Simulation summary

crystal & symmetry & theory & elastic tensor component C16 [GPa] \\
\hline
BaRu₄Ge₄ & I4/m & r2SCAN & -22.4 \\